Nd4MgIr [F-43m]; r2SCAN; interband imaginary permittivity ε″ at 0.5 eV: 87; interband imaginary permittivity ε″ at 0.75 eV: 67; interband imaginary permittivity ε″ at 1 eV: 51; interband imaginary permittivity ε″ at 1.25 eV: 31; interband imaginary permittivity ε″ at 1.5 eV: 25; interband imaginary permittivity ε″ at 2 eV: 21
Cs$_{2}$BiInBr$_{6}$ [No. 14]; r2SCAN+rVV10; CBM effective mass: 0.43 m0
Hf$_{2}$TiRh$_{9}$ [No. 123]; r2SCAN (remark: metallic, and in good metals electrons carry most of the heat); Pugh's ductility index (B/G): 1.91; speed of sound (longitudinal): 5.74 km/s; transverse speed of sound: 3.19 km/s; average acoustic velocity: 3.55 km/s; Debye temperature θ$_{D}$: 432 K; minimum lattice thermal conductivity: 1.1 W m-1 K-1
Sc$_{5}$Sb$_{4}$Te [No. 87]; r2SCAN+rVV10; 16 component of the elastic stiffness tensor in Voigt notation: 19.3 GPa
LaIrZn$_{2}$Al [No. 44]; r2SCAN; optical dielectric constant (real part, 633 nm): -8.7; ε″(633 nm): 14
TlCeGeS$_{4}$ [No. 2]; r2SCAN+rVV10; cohesive energy: 4.48 eV/atom; mass per unit volume: 5.04 g/cm3; E$_{form}$ (SOC): -1.163 eV/atom
CaAgAl3 [I4mm]; r2SCAN; R(450 nm): 58 %; R(550 nm): 55 %; R(633 nm): 58 %; R(650 nm): 57 %
La$_{12}$Co$_{5}$Ni [No. 12]; r2SCAN+rVV10; mean atoms-in-molecules (AIM) basin volume for La: 32.7 Å³; mean atoms-in-molecules (AIM) basin volume for Co: 24.6 Å³; mean atoms-in-molecules (AIM) basin volume for Ni: 25.9 Å³
ScMg2Ni [I4/mmm]; r2SCAN; average net Bader charge per Sc atom: 1.34 e; average net Bader charge per Mg atom: 0.58 e; average net Bader charge per Ni atom: -2.49 e
Ga$_{2}$Te$_{3}$ (gallium(III) telluride) [No. 109]; r2SCAN+rVV10; modulus of rigidity: 13.3 GPa; tensile modulus: 33.1 GPa; Poisson coefficient: 0.25; mass per unit volume: 5.01 g/cm3; K: 20.9 GPa; universal elastic anisotropy (A$_{U}$): 1.8 [experimental value: Ga2Te3 (α, F-43m): density 5.57 g/cm³ (300 K)]
C5H6N2O2 [Ibam]; r2SCAN+rVV10; ΔE$_{f}$: -0.38 eV/atom
Nb$_{5}$Mn [No. 123]; r2SCAN; average volume per atom: 17.2 Å³/atom
Na$_{2}$AsS$_{2}$ [No. 12]; r2SCAN; average net Bader charge per Na atom: 0.86 e; average net Bader charge per As atom: 0.46 e; average net Bader charge per S atom: -1.09 e
TlLuP$_{2}$S$_{6}$ [No. 4]; r2SCAN; m$_{e}$*[010]: 1.2 m0; electron effective mass at 18° from [10$\bar{1}$]: 1.3 m0; electron effective mass at 8° from [101]: 2.0 m0
Nd$_{2}$(SO$_{4}$)$_{3}$ (neodymium sulfate) [No. 15]; HSE06 (remark: 4f levels left out); theoretical minimum direct energy gap: 7.34 eV
TaV6Mo2 [C2/m]; r2SCAN; K: 193 GPa